Q: What does DFT-r2SCAN give for Pt3Ni4 (R-3m)?
A: The atomic volume is 13.0 A^3/atom.

Task: estimate the DFT-r2SCAN result for RuCoPbO6 (P312).
Answer: unit-cell parameter a 5.038 Å and unit cell dimension c 4.914 Å

Q: What does sX-LDA give for the (100) surface plane of RbKMgH4 (I4mm) (thickness t = 4.1 Å) (remark: doubtful: it includes the strain energy of another functional's geometry)?
A: The specific surface energy is 0.38 J m⁻².

Q: What does mBEEF give for MgPbS2 (C2/m)?
A: The theoretical band gap Eg is 1.67 eV.

Q: What does r2SCAN+SOC give for NbIrZn (P-62m)?
A: The DOS within ~0.4 eV of EF is 0.678 states/eV per atom.

Task: estimate the r2SCAN+rVV10 result for Pd on the Pt site (Pd_Pt) (next to 4 Mn, 6 Ni and 2 Pt) in MnFePt2Ni4 (Pmm2) (1 out of 8).
Answer: DOS within ~0.4 eV of EF 0.499 states/eV per atom, spin polarization around the Fermi energy -36.59 %, net μ_spin per cell 42.83 μB and largest single-site spin moment (m_max) 3.923 μB

Task: estimate the PBEsol+DMFT result for Ba on the Ca site (Ba_Ca) in CaTi2O4 (Cmcm) (25% Ba-doped).
Answer: largest local d moment surviving at long times in the paramagnet 0.277 μB and largest instantaneous d-shell magnetic moment 1.347 μB

Q: What does DFT-PBEsol give for Sn on the As site (Sn_As) in a sheet of Co2AsTe2 (1 out of 7) (remark: doubtful)?
A: The electron work function is 4.64 eV.

Q: What does DFT-r2SCAN give for Sr4Sn2PO7 (Cm) (middle pair)?
A: The pair interaction energy E_int (negative values indicate attraction) is -4.090 eV.

Task: estimate the DFT-PBEsol result for a neutral Sb-on-Si antisite in Y6Si2SbTe3 (P-1) (36-atom cell, from the pure elements).
Answer: defect formation energy -0.78 eV

Q: What does DFT (LDA) give for Ag2ClF2 (Fddd)?
A: The DOS within ~0.4 eV of EF is 0.542 states/eV per atom.

Q: What does DFT-r2SCAN give for the (11-20) surface plane of SrMgAu2Ge2 (P-3m1) (thickness t = 4.4 Å)?
A: The DOS within ~0.2 eV of EF is 0.354 states/eV per atom.